Simulation summary

According to RPBE//rev-vdW-DF2, the SiH3CH3* → SiH2CH3* + H* step on Si-terminated t-MoSi2(112) at a N(CH3)2 precoverage of 4.0 nm⁻² (1.24 nm² cell) (remark: the barrier may be too high, as the path starts above the reactants' lowest state; the saddle has no imaginary mode on a rigid slab; the barrier may be too low, as DFT didn't follow the whole path; it binds differently on the clean surface) has a ΔΔE_TS (covered − clean, each vs. gas phase) of 1.39 eV.
At the r2SCAN+rVV10//rev-vdW-DF2 level, the reaction SiH4* → SiH3* + H* on Co/Si-terminated CoSi(100) precovered with 1.9 (EtCp) per nm² (1.56 nm² cell) (remark: the same calculation in rev-vdW-DF2 missed its lab check on clean surfaces' barriers; the saddle has no imaginary mode on a rigid slab; the saddle is mainly another motion than the bond's breaking; the slab's lower magnetic state isn't used; the clean surface's value is doubtful; the clean surface's cell may differ in width) shows a ΔΔE_TS (covered − clean, each vs. gas phase) of -0.10 eV.